First-principles data

At the r²SCAN level, Mg2Y2LuIn (P-3m1) (+1.5% (0001) biaxial strain) shows a volume of 27.0 A^3/atom.